Calculations on BaMo₂O₁₆P₄ (space group P2₁/c) with r2SCAN+U yield a ρ_calc of 3.84 g cm⁻³ and an E_hull (compound itself excluded from the hull) of 6 meV per atom.

Calculations on Ni4Pd (space group R-3m) with r2SCAN+rVV10 yield a magnetization M of 0.66 μB per atom.